First-principles data

[r2SCAN on r2SCAN+rVV10 geometries] unsupported (110) slab of rutile TiO₂ (space group P42/mnm) containing 6 cation layers, 2×1 cell with bare faces: 1 Zr substituted for Ti, 38 Å² cell, dopants in the central layers (remark: not checked against measurements): solution energy (taking up monoclinic ZrO2 and giving off rutile TiO2) = 0.690 eV per Zr, absolute difference in vacuum-level step between the doped and undoped films = 0.22 eV